Computed values

the reaction Rh(cod)(Cp)* + O* → Rh(cyclo[CH2CH2CHCHCH2CHCHCH])(Cp)* + OH* on Rh(100), cod: 1,5-cyclooctadiene | rev-vdW-DF2 (remark: a lower path, on which other bonds change too, may exist) | C-H distance in the transition state (breaking bond) 1.53 Å | H-O distance in the transition state (forming bond) 1.13 Å | magnitude of the transition state's imaginary frequency (rigid slab) 1019 cm-1 | net Bader charge on the adsorbate in the transition state -0.55 e | zero-point correction to the forward barrier -0.18 eV
amorphous Al2O3 with 7.2 OH per nm², surface O atom (bonded to H and 2 Al; donating an H bond to O; 3.4 Å below the adsorbate-free surface's top heavy atom) beside intact adsorbed Ta(NMe2)5, coverage 0.45 per nm² | r²SCAN ΔSCF on r²SCAN+rVV10 geometries (remark: its lab check passed, but had no case like this; one small patch, and a learned potential made the glass; the surface is metastable, as it has a lower form; partly dissociated, with a bond stretched by over 18%; at best metastable, as a reacted form is lower; a bond of the surface opens) | core-level O 1s binding energy (from the vacuum level of the adsorbate-free surface, calibrated to one measured line) 536.80 eV | core-level O 1s binding-energy shift (relative to the substrate's own line) 0.76 eV | initial-state part of the O 1s shift (relative to the substrate's own line) 0.36 eV | final-state (screening) part of the O 1s shift (relative to the substrate's own line) 0.40 eV
O2* → 2 O* on the Al-terminated (100) surface of NiAl | rev-vdW-DF2 (remark: not checked against measurements) | reaction energy (each species adsorbed separately) -4.57 eV
S monomer on Au(111) | DFT (PBEsol) (remark: the same calculation in r2SCAN+rVV10 missed its lab check on barriers) | hopping diffusion barrier in the easiest direction 0.480 eV
the second transition state in the aqueous cleavage of the Ge-Se bond of GeH2(OH)-SeGeH3 (a cluster model of GeSe) by acid hydrolysis with H3O⁺, 3 further explicit waters, etchant at 1 mol/L, associative path; at this point: Ge-O forms | ωB97M-V/SMD//B3LYP-D4 (remark: the vibrations don't confirm a saddle) | Ge-Se Wiberg bond order (bond to the leaving group) 0.76 | intrinsic atomic orbital charge on the central Ge 0.92 e | intrinsic atomic orbital charge on the leaving Se 0.11 e
isolated Pd adatom at the B-type step (triangular microfacet) on Ru(0001) | DFT (PBEsol) | distance to the nearest Ru atom (at the step's foot) 2.58 Å | Bader charge (at the step's foot) -0.21 e | magnitude of its Hirshfeld spin moment (at the step's foot) 0.00 μB
HfN in Fm-3m, no. 225, vacancy-assisted gallium migration, on N's site, paired with a vacancy of N | DFT (r2SCAN) | Bader charge of Ga (at the transition state) -1.34 e | magnetic moment of Ga (at the transition state) 0 μB | relaxation volume (at the transition state) 17.9 Å³ | shortest Ga-Hf distance (at the transition state) 2.24 Å
pristine Al(111) surface, reaction Ni(CO)4 → Ni(CO)3* + CO* (dissociative adsorption), 1.10 nm² cell | rev-vdW-DF2//r²SCAN+rVV10 (remark: not checked against measurements) | adsorption energy before reaction (negative if bound) -0.48 eV | reaction energy (from the separated reactants to the product) -0.82 eV | reaction energy (from the separated reactants to the product, at the best site found) -0.83 eV
V_O with added F near the a-ZrO2/a-Al2O3 interface, 0.9 Å into the amorphous Al2O3 from interface 1 | hybrid DFT (HSE06) (remark: one site in one model; includes a wider rearrangement of the stack; a lower structure may be missing; not checked against measurements) | binding energy (positive if bound) relative to interstitial F 5.5 Å into the amorphous Al2O3 (Fermi level at the VBM of amorphous ZrO2) 1.90 eV | binding energy (positive if bound) relative to interstitial F 5.5 Å into the amorphous Al2O3 (Fermi level at mid-gap of amorphous ZrO2) 1.90 eV
molybdenum (100) surface, bare before adsorption, with 1.3 × 10¹⁴ Br atoms/cm² adsorbed, reaction 1/2 Br2(g) → Br(surface), 0.79 nm² cell | r²SCAN+rVV10 (remark: this method missed its lab check; a rebuilt layer, which a real surface needn't reach; r2SCAN+rVV10's magnetism here may be an artefact) | mean reaction energy (from zero up to this coverage) -3.26 eV
monoclinic HfO2(-111) hydroxylated to 2.3 bridged and 2.3 terminal OH groups/nm², C atom (bonded to 2 H and 2 C; one of 2 alike) of intact adsorbed butanal, coverage 0.76 per nm² | PBEsol ΔSCF on r²SCAN+rVV10 geometries (remark: not checked against measurements; a bond of the surface opens) | core-level C 1s binding-energy shift (relative to C bonded to 2 H and 2 C in gaseous butanal, a mean over 2 such atoms) -1.33 eV
octafluorocyclobutane adsorbed on Ge(100)-(2×1), with one OH and one H on each dimer, and every OH on the same side of the row, coverage 0.78 per nm², intact | r²SCAN+rVV10 | deformation energy of the surface 0.05 eV | deformation energy of the adsorbate 0.03 eV | interaction energy of the deformed adsorbate and surface -0.54 eV | nonlocal dispersion term of the adsorption energy -0.31 eV
gaseous Pt(C2Me2)(CO)2⁺, doublet, cation of: (2-butyne)dicarbonylplatinum | ωB97X-D3(BJ) | Hirshfeld charge on the Pt atom 0.33 e | Hirshfeld charge on the 2-butyne ligand 0.36 e | Hirshfeld charge on each carbonyl ligand 0.16 e | Hirshfeld spin population on the Pt atom 0.34 | Hirshfeld spin population on the 2-butyne ligand 0.6 | Hirshfeld spin population on each carbonyl ligand 0.03
zincblende SiGe, chromium interstitial defect, an ordered alloy, charge +1, spin 5/2, about Td symmetry | PBEsol on HSE06 geometries | net spin on all the Cr atoms 3.54 electrons | net spin on all the Ge atoms 0.68 electrons | net spin on all the Si atoms 0.77 electrons
amorphous 2:2:1 indium-gallium-zinc oxide, hydroxyl's O at interstitial H (charge +1) | LAK with a full core hole on r²SCAN geometries (remark: such values missed their lab check; a learned potential made the glass; some sites include a lasting rearrangement of the glass) | shift of the onset of the O K-edge absorption (relative to the same atom without the defect, mean over the 3 sites where it's bonded to 2 In and 1 Ga) 2.09 eV | shift of the onset of the O K-edge absorption (relative to the same atom without the defect, mean over the 4 sites where it's bonded to 2 In and 1 Zn) 2.16 eV | shift of the onset of the O K-edge absorption (relative to the same atom without the defect, mean over the 4 sites where it's bonded to 3 In) 1.93 eV | shift of the onset of the O K-edge absorption (relative to the same atom without the defect, mean over the 5 sites where it's bonded to 1 In and 1 Ga) 1.34 eV | shift of the onset of the O K-edge absorption (relative to the same atom without the defect, mean over the 4 sites where it's bonded to 1 In, 1 Ga and 1 Zn) 2.04 eV | shift of the onset of the O K-edge absorption (relative to the same atom without the defect, mean over the 3 sites where it's bonded to 1 In and 1 Zn) 1.84 eV
antiferrodistortive TiSrO3, rhenium-for-titanium substitution, charge +1, spin 1, about C1 symmetry, nucleus: Re with 6 O at 1.91 to 2.00 Å, part of the defect and with the most spin | r²SCAN on HSE06 geometries (remark: some of the distortion may be the host's own) | net spin on the atom (in its Voronoi cell) 1.194 electrons
the aqueous cleavage of the Si-O bond of Si(OH)3-OB(OH)2 (a cluster model of borosilicate glass) by F⁻ with NH4⁺, 3 further explicit waters, etchant at 1 mol/L, its parts already together, associative path | ωB97M-V/C-PCM//B3LYP-D4 (remark: this method missed its lab check) | Gibbs energy barrier at 25 °C (largest rise from the reactants or any minimum reached first) 48.4 kJ/mol | log10 of the Eyring rate per bond in s⁻¹ (25 °C, 1 mol/L of preassociated etchant) 4.3
ZrN in Fm-3m, no. 225, decohesion between adjacent (111) planes, cut between atomic planes 1.32 Å apart, with N outermost on one side and Zr on the other | r²SCAN+rVV10 on r²SCAN geometries (remark: not checked against measurements; r2SCAN probably overstates the clean faces' magnetism) | relaxed work of separation (both faces together, in the 1×1 cell) 6.26 J/m² | rigid work of separation (both faces together, unrelaxed) 9.99 J/m² | peak traction (in rigid separation, estimated at r2SCAN's peak opening) 56.2 GPa
unsupported 5-cation-layer Hf0.5Zr0.5O2 (101) slab cleaved from the tetragonal P42/nmc phase, indexed on a 3.6 × 3.6 × 5.2 Å cell, Hf and Zr in alternate planes, 1×2 cell, bare | r²SCAN+rVV10 (remark: not checked against measurements; it may have no barrier to the lower form; only metastable) | surface energy (mean of both faces) 1.49 J/m2 | energy relative to the bulk monoclinic (P21/c) phase 513.2 meV per cation | energy above the lowest structure found for this film 5 meV per cation | magnitude of the difference between its faces' vacuum levels 0.04 eV
amorphous 1:1:4 indium-gallium-zinc oxide, O atom (bonded to 1 Ga and 2 Zn; 2.89 Å from the defect) (the higher in coupling of 2 such) at interstitial H (charge -1; as H on metal; nearest metals Zn at 1.6 Å, Ga at 2.2 Å, Ga at 2.6 Å, Ga at 3.0 Å and Zn at 3.1 Å) | LAK on r²SCAN geometries (remark: such values missed their lab check; a learned potential made the glass; usually not the lowest form at this charge; includes a lasting rearrangement of the glass) | quadrupole coupling C_Q of ¹⁷O 4.49 MHz
β-Ga2O3 in C2/m, no. 12, complex formed by a calcium-for-gallium substitution and a beryllium-for-gallium substitution, charge -1, spin 1/2, on the Ga site with 4 O at a mean 1.84 Å and the Ga site with 6 O at a mean 2.00 Å, about C1 symmetry, nucleus: Ga with 6 O at 1.92 to 2.08 Å, 4.0 Å from the atom with the most spin | r²SCAN on HSE06 geometries | quadrupole coupling eQVzz/h of ⁶⁹Ga 9.83 MHz | net spin on the atom (in its Voronoi cell) 0.000 electrons
a 2-atom Ag cluster on bare rutile TiO2(110), lowest flat-lying form | r²SCAN+rVV10 (remark: depends on the slab's thickness) | shortest Ag-Ag distance within the cluster 2.56 Å | shortest distance to a surface O atom 2.31 Å | net Bader charge on the cluster 0.30 e | net Hirshfeld spin moment on the cluster 0.0 μB | adhesion energy against the free cluster frozen in this shape (positive if bound) 1.88 eV
W in Im-3m, no. 229, random substitution of tungsten by sulfur, 3.0 per 100 lattice sites | DFT (PBEsol) | root-mean-square displacement of the atoms from their lattice sites 0.07 Å | largest principal strain against the perfect crystal at equal volume (in any cell, uncertain by up to 2 points) 0.1 %
monoclinic (P21/c) Hf0.5Zr0.5O2 with Si on 3.12% of the cation sites and Ce on 3.12% of the cation sites, stress-free, one quasi-random Hf15Zr15SiCeO64 cell | DFT (r2SCAN) | mean static permittivity (at fixed strain) 18.9 | lowest principal static permittivity (at fixed strain) 15.9 | middle principal static permittivity (at fixed strain) 19.2 | highest principal static permittivity (at fixed strain) 21.4